Crystal & Case & Method & Remark & Thermodynamic transition level ε(+3/+2) relative to the valence band maximum of amorphous InGaZnO4 [eV] \\
\hline
V_O + H near the interface of a-SiO2 on a-InGaZnO4 (model 2) & 6.6 Å deep in a-InGaZnO4, measured from interface 1 & TASK & one site in one model; one charge is only metastable; the passivant doesn't stay bonded at the defect; includes a wider rearrangement of the stack; its depth differs with its charge; the same calculation in HSE06 missed its lab check & 3.48 \\